DFT results

At the AM05 level, monoclinic Ti2NbV2Fe in No. 12 (remark: doubtful: it includes the strain energy of another functional's geometry) shows a mixing energy relative to Ti2V3Fe and Ti2Nb3Fe in the R-3m structure of 25.74 meV/atom.